Q: What does rev-vdW-DF2 give for the reaction Ir(MeCp)(chd)* → Ir(chd)* + (MeCp)* on Ir(111) precovered with 3.7 NH per nm² (1.61 nm² cell, chd: 1,3-cyclohexadiene) (remark: this method missed its lab check on clean surfaces' barriers; the search may have missed a lower arrangement of the layer; any barrier to entering the layer is left out; DFT didn't follow the whole path)?
A: The apparent activation energy relative to the gas-phase reactant is 0.11 eV.

Task: estimate the vdW-DF2 result for hexafluoroacetylacetone (enol) adsorbed on W(110), with half a layer of O in threefold hollows (2×1) (coverage 0.88 per nm², intact).
Answer: shortest interfacial O-W bond, adsorbate O to substrate W 2.18 Å

Q: What does PBEsol + Boltzmann transport with a constant mean free path give for La2Pd2Pb in No. 127 (r2SCAN structure) (remark: not checked against measurements)?
A: The three-axis average of the transverse orbital MR at a field-mean free path product of 100 T nm is 2.2 %, the three-axis average of the transverse orbital MR at a field-mean free path product of 1000 T nm is 51 %, the orbital contribution to the longitudinal magnetoresistance at Bλ = 100 T nm, averaged over x, y and z is 0.88 % and the orbital contribution to the longitudinal magnetoresistance at Bλ = 1000 T nm, averaged over x, y and z is 9.8 %.

Q: What does LAK on r²SCAN geometries give for an O atom (bonded to 1 In and 3 Zn; 3.30 Å from the defect) at interstitial H (charge -1; as a hydroxyl; nearest metals Zn at 2.4 Å, Zn at 2.6 Å, In at 2.8 Å, In at 2.8 Å and In at 2.9 Å) in non-crystalline InGaZnO4 (remark: such values missed their lab check; a learned potential made the glass; it may ionize in a larger cell; metals trap two of the electrons, and in HSE06 such forms are almost never as stable as charge +1)?
A: The ¹⁷O quadrupolar coupling constant C_Q is -1.47 MHz.

Q: What does LDA give for the intermediate structure of parallel bilayer MoSe2 halfway between the AbA BcB and AbA CaC configurations (at -2% biaxial strain, sites lettered from the bottom, anions in capitals) (remark: not checked against measurements)?
A: The E − E(AbA BcB) is 18.10 meV per unit cell and the vertical distance between the nearest atomic planes of adjacent layers is 3.232 Å.

Task: estimate the r2SCAN result for polar orthorhombic HfO2 (space group Pca2₁) ((111) film at 0% biaxial strain, single domain, axis 1 the long one and 3 along the polarization as counted from fluorite) (remark: not checked against measurements).
Answer: piezoelectric charge constant d33,f of a clamped film, perpendicular to the film plane -1.98 pm/V

Q: What does r2SCAN give for o-ZrO2 (Pca21) with Ge on 12.5% of cation sites in a clustered arrangement (stress-free, Zr28Ge4O64 cell, single domain, axis 1 the long one and 3 along the polarization as counted from fluorite) (remark: not checked against measurements)?
A: The stiffness tensor element c11 is 280 GPa, the stiffness tensor element c22 is 375 GPa, the stiffness tensor element c33 is 371 GPa, the stiffness tensor element c23 is 133 GPa, the stiffness tensor element c13 is 81 GPa and the stiffness tensor element c12 is 120 GPa.

Q: What does PBEsol on HSE06 geometries give for C at the N position (C_{N}) in wurtzite AlN in No. 186 (charge 0, spin 1/2, about Cs symmetry, nucleus: Al with 4 N at 1.89 to 1.92 Å, 4.79 Å from the atom with the most spin) (remark: the isotropic part lacks core polarization)?
A: The ²⁷Al isotropic hyperfine coupling constant is 5.39 MHz and the b(²⁷Al) = (A_∥ − A_iso)/2 is 1.68 MHz.

Q: What does HSE06 ΔSCF on r²SCAN geometries give for an O atom (of a hydroxyl; neighbours Ga at 1.92 Å (which has 5 O), Zn at 1.94 Å (5 O); H at 0.988 Å; 0.99 Å from the defect) at an O vacancy holding two H (charge +2; as one H on metal and a hydroxyl; the missing O was bonded to 2 In and 1 Ga; nearest metals In at 2.1 Å, In at 2.4 Å, Ga at 2.4 Å, Ga at 3.2 Å and Zn at 3.5 Å) in amorphous In-Ga-Zn oxide (In:Ga:Zn = 3:1:2) (remark: a learned potential made the glass; without the cell's charged background, about 0.2 eV higher per unit of positive charge)?
A: The oxygen 1s core-level binding energy minus its mean value in the film without defects is 1.30 eV.

Task: estimate the r2SCAN result for the 10 non-hydroxyl O atoms (those within 4 Å of the defect) at interstitial H (charge +1; as a hydroxyl; nearest metals In at 2.5 Å, In at 2.6 Å, In at 2.8 Å, Ga at 3.1 Å and In at 3.1 Å) in In-Ga-Zn oxide (amorphous, 4:1:1 metal atomic ratio) (remark: not checked against measurements; a learned potential made the glass; without the cell's charged background, about 0.2 eV higher per unit of positive charge).
Answer: mean initial-state ΔE_B(O 1s) relative to the same atoms with no defect 0.13 eV

Q: What does r²SCAN+rVV10 give for a loss peak (mostly the antisymmetric Si-O stretch of O bonded to two Si) in the infrared difference spectrum (after less before, reacting groups only, field normal to the surface, 20 cm-1 line width) of the step O-H* + O-SiMe2(NMe2)* → (O)2SiMe2* + HNMe2 (earlier: SiMe2(NMe2)2 binds at O-H and loses NMe2 as HNMe2) on amorphous SiO2 with 4.1 OH per nm² (1.5 nm² cell) (remark: not checked against measurements; one small patch, and a learned potential made the glass; the product may have lower forms)?
A: The integrated IR intensity of a single line as high as the loss peak, per cell is 82 km/mol.

Q: What does harmonic transition-state theory on RPBE//rev-vdW-DF2 give for the reaction Al(acac)(CH3)2* → Al(CH3)2* + acac* on Mo(110) (acac: acetylacetonate)?
A: The log10 of the forward rate constant in s⁻¹ at 200 °C is 10.9, the log10 of the forward rate constant in s⁻¹ at 300 °C is 11.4, the log10 of the forward rate constant in s⁻¹ at 400 °C is 11.7, the log₁₀(k_−1/s⁻¹), reverse step, per site with θ = 1 for each reacting adsorbate, T = 300 °C is 10.6 and the log10 of the probability of reaction per surface impingement from the gas at 300 °C is -4.6.